DFT results

Li diffusion in the fcc Rh matrix, away from grain boundaries
functional: DFT (r2SCAN)
remark: this method missed its lab check
migration energy of the substitutional lithium–rhodium vacancy complex: 1.68 eV
migration barrier of the Li interstitial or interstitialcy: 1.66 eV